Simulation summary

Crystal	Space group	Case	Theory	Remark	Highest Γ-point phonon frequency [cm^-1]
As$_{4}$CdSn$_{2}$Zn	I$\bar{4}$	at 4.5 GPa	r2SCAN meta-GGA	without LO-TO splitting	254
beta1-trinickel silicide	-	uniaxial strain ∥ [110]: -1%	HSE03	without LO-TO splitting	339